Calculated properties

Within RPBE, diffusion of the Si self-interstitial along the coincidence interface of tetragonal WSi2(110) with Si-terminated 3C-SiC(111) (near-coincidence 4:9 cell, rotated through 0.2°, SiC layer under -1.7% and -2.5% in-plane strain) (remark: the same calculation in r2SCAN missed its lab check; an idealized interface) is found to have a migration barrier in the easiest direction minus the bulk's, plus the segregation energy of -2.79 eV.